SnMgO2 (tin magnesium oxide), sheet, biaxial in-plane strain ε = +1% by DFT-LDA (remark: doubtful: it relaxed to a cell whose proportions differ from the given one's by over 8%) -> CBM effective mass 0.80 mₑ
TaVO5 (tantalum vanadium oxide) [No. 11], -1.2% equibiaxial strain in (001) by GGA-PBEsol (remark: doubtful) -> CBM effective mass 4.49 mₑ
cubic cesium lead tribromide, uniaxial [111] strain of -1.6% by GGA-PBEsol (remark: doubtful: the result may have an error that comes from the set-up or the analysis) -> CBM effective mass 0.19 mₑ
KAuS5 [Ibam], +1.2% shear strain between [010] and [001] by GGA-PBEsol (remark: doubtful: the differences between the cells may be largely numerical noise or rounding) -> CBM effective mass 0.85 mₑ
Mo2SeTe3 [No. 156], -1.5% equibiaxial strain in (0001) by PBE+D3(BJ) -> CBM effective mass 0.43 mₑ
Ag2CuClBr2 [No. 156] by GGA-PBE (remark: doubtful: the gap is so narrow that the bands may be inverted) -> CBM effective mass 0.21 mₑ
ZrSi3O8 [No. 42] by GGA-PBE -> CBM effective mass 0.95 mₑ
SiO2 [P6222], +1% biaxial strain in the (11-20) plane by GGA-PBE -> CBM effective mass 0.51 mₑ; vs experiment: SiO2 (amorphous): electron mass = 0.5 m_e (film, tunnelling effective mass, thermally grown thin oxide, Fowler-Nordheim tunnelling)
Ba3B2N4 [P212121] by r2SCAN+D3(BJ) -> CBM effective mass 1.43 mₑ
HInO2 [No. 31], uniaxial [001] strain of -1.5% by GGA-PBEsol -> CBM effective mass 0.23 mₑ
scandium aluminate [No. 155], -0.75% equibiaxial strain in (11-20) by GGA-PBEsol (remark: doubtful) -> CBM effective mass 1.75 mₑ
GaSc4Al2N7 (gallium scandium aluminum nitride) [No. 107], +0.75% equibiaxial strain in (110) by GGA-PBE -> CBM effective mass 0.24 mₑ
Na2Ag2SeTe [No. 99] by PBE+D3 (remark: doubtful: the gap is so narrow that the bands may be inverted) -> CBM effective mass 0.06 mₑ
Sn3GeSi2N8 [No. 6], uniaxial [001] strain of -1% by PBEsol+D3 -> CBM effective mass 0.24 mₑ
AlGa2N3 [P-6m2] by PBE+D3(BJ) -> CBM effective mass 0.22 mₑ
InGa2AlO6 (indium gallium aluminum oxide) [No. 146] by GGA-PBE -> CBM effective mass 0.23 mₑ